Q: What does vdW-DF-cx give for Bi substituting for Se (next to 3 Mo) in MoWS3Se [P3m1] (1 in 6) (remark: doubtful)?
A: The total magnetization of the cell is 0.230 Bohr magnetons and the largest atomic spin magnetic moment is 0.050 Bohr magnetons.

Task: estimate the rev-vdW-DF2 result for antimony replacing tungsten in WMoSe4 [P-6m2, #187] (1 in 4).
Answer: total magnetization of the cell 0.997 Bohr magnetons and largest atomic spin magnetic moment 0.197 Bohr magnetons

Task: estimate the vdW-DF-cx result for Se substituting for I (site 3 of 6) in 6H-CdI2 [P3m1] (4.17% Se).
Answer: total magnetization of the cell 0.999 Bohr magnetons and largest atomic spin magnetic moment 0.465 Bohr magnetons

Task: estimate the PBE result for Pb substituting for Ga in GaAl3O6 [R3] (1 in 4).
Answer: total magnetization of the cell 0.961 Bohr magnetons and largest atomic spin magnetic moment 0.238 Bohr magnetons

Q: What does BLYP give for aluminum replacing silicon in willemite-II silicon nitride (8.33% Al)?
A: The total magnetization of the cell is 0.997 Bohr magnetons and the largest atomic spin magnetic moment is 0.066 Bohr magnetons.

Task: estimate the r²SCAN result for Au substituting for Zn (site 1 of 2) in CdZn2In2O6 [R3m] (1 in 8) (remark: doubtful: the moment doesn't fit the electron count, so bands are partly filled on this k-mesh).
Answer: total magnetization of the cell 0.778 Bohr magnetons and largest atomic spin magnetic moment 0.308 Bohr magnetons

Task: estimate the r2SCAN+rVV10 result for oxygen replacing chlorine in Cs2ClBr [P4/mmm, #123] (1 in 8).
Answer: total magnetization of the cell 0.999 Bohr magnetons and largest atomic spin magnetic moment 0.713 Bohr magnetons

Q: What does PBE+D3(BJ) give for antimony replacing germanium in chalcopyrite CaGeN2 (1 in 8)?
A: The total magnetization of the cell is 0.925 Bohr magnetons and the largest atomic spin magnetic moment is 0.122 Bohr magnetons.

Task: estimate the PBE result for a neutral indium monovacancy (site 2 of 2) in InAlGaN3 [Pmm2, #25] (24-atom cell).
Answer: total magnetization of the cell 3 Bohr magnetons and largest atomic spin magnetic moment 0.468 Bohr magnetons

Q: What does r²SCAN give for copper replacing magnesium (site 2 of 3) in Mg5ZnO6 [C2/m, #12] (10% Cu)?
A: The total magnetization of the cell is 0.999 Bohr magnetons and the largest atomic spin magnetic moment is 0.638 Bohr magnetons.

Q: What does LDA give for nitrogen replacing oxygen (site 1 of 8) in SiO2 (silica) [P1, #1] (1 in 16)?
A: The total magnetization of the cell is 1 Bohr magnetons and the largest atomic spin magnetic moment is 0.868 Bohr magnetons.

Q: What does RPBE give for a neutral bismuth monovacancy in alpha-bismuth ferrite (40-atom cell)?
A: The total magnetization of the cell is 1 Bohr magnetons and the largest atomic spin magnetic moment is 3.767 Bohr magnetons.

Task: estimate the optB88-vdW+U result for titanium replacing niobium in Ba3MgNb2O9 (barium magnesium niobate) [P-3m1, #164] (25% Ti) (remark: doubtful: the cells may be in different spin or electronic states, so their differences needn't come from the stated change).
Answer: total magnetization of the cell 0.500 Bohr magnetons and largest atomic spin magnetic moment 0.079 Bohr magnetons

Q: What does optB88-vdW give for a neutral Ga-on-Te antisite (next to 3 Ga) in a sheet of GaAlTe2 (under -0.8% of biaxial strain in its plane, 36-atom cell) (remark: doubtful)?
A: The total magnetization of the cell is 0.955 Bohr magnetons.

Q: What does r²SCAN give for a neutral aluminum monovacancy (site 3 of 5) in GaAl5P6 [P3m1, #156] (36-atom cell) (remark: doubtful)?
A: The total magnetization of the cell is 2.972 Bohr magnetons.

Q: What does r2SCAN+rVV10 give for arsenic replacing sulfur in K2MnS2 [Ibam, #72] (25% As) (remark: not the ground state)?
A: The total magnetization of the cell is 9 Bohr magnetons and the largest atomic spin magnetic moment is 4.213 Bohr magnetons.